Computed values

Formula  Space group  Functional  Absorption cross section per unit volume of a small sphere in water from 400 to 700 nm [μm²/μm³]  Absorption cross section per unit volume of a small sphere in water from 700 to 1350 nm [μm²/μm³]
orthorhombic CoNi2Be3  Cmmm, No. 65  r2SCAN  16  5.2
La3Au2Sb3  P63/mmc  r²SCAN+rVV10  13  3.5
monoclinic TaW8Mo3  C2/m, No. 12  r2SCAN  10  4.6
orthorhombic Pd3CuAl  Cmcm, No. 63  r2SCAN  22  4.8
hexagonal Nb4InGeC2  P-6m2, No. 187  r2SCAN  12  5.7
Y3AsP2  I4/mmm  r2SCAN  12  3.9
monoclinic LaY2HfN4  P2/m, No. 10  r2SCAN  7.1  28
orthorhombic Sr2BiSe4  Pbam, No. 55  r²SCAN+rVV10  5.1  11